Calculated properties

When [TiCl(OH)(H2O)4]+ in aqueous media (octahedral, S = 1/2) is calculated with ωB97M-V/SMD//B3LYP-D4 with 12 explicit outer waters, the total intrinsic atomic orbital charge on the outer waters is 0.48 e.

We ran ωB97M-V/SMD//B3LYP-D4 with 12 explicit outer waters on [Mo(C6H4O2)(H2O)4]+ in aqueous media (octahedral, quartet, ligand bound by 2 phenolic O; ligand, in any protonation state: catecholate) and found that its total intrinsic atomic orbital charge on the outer waters is 0.36 e.